HfSiSe4 in I41/a by r²SCAN → mean atomic volume 21.9 Å³ per atom
FeNb<sub>5</sub> in #65 by GGA-PBEsol → mean atomic volume 16.2 Å³ per atom
Ba<sub>5</sub>SeS<sub>3</sub>Te in #8 by HSE → mean atomic volume 35.7 Å³ per atom
Al<sub>2</sub>AuAg<sub>7</sub>Sb in #8 by HSE → mean atomic volume 17.9 Å³ per atom
Pb<sub>2</sub>Li<sub>2</sub>S<sub>3</sub> in #12 by GGA-PBEsol → mean atomic volume 22.2 Å³ per atom
Sn<sub>2</sub>AuNi<sub>2</sub>Sb<sub>2</sub> in #166 by GGA-PBEsol → mean atomic volume 19.9 Å³ per atom
AlInS<sub>2</sub> in #62 by r2SCAN+rVV10 → mean atomic volume 23.7 Å³ per atom
Sn<sub>2</sub>Sr<sub>3</sub>GeF<sub>18</sub> in #155 by GAM → mean atomic volume 17.1 Å³ per atom